Computed values

Calculations on MoGeO2 (space group P3m1) with HSE06 yield a N(E) within ~0.2 eV of EF of 0.262 states/eV per atom and an avg. Fermi velocity vF of 6.894 10⁵ m/s.

With HSE06, we obtain for Al₃Zr₂ (space group Fdd2, No. 43) a N(E) within ~0.2 eV of EF of 0.389 states/eV per atom.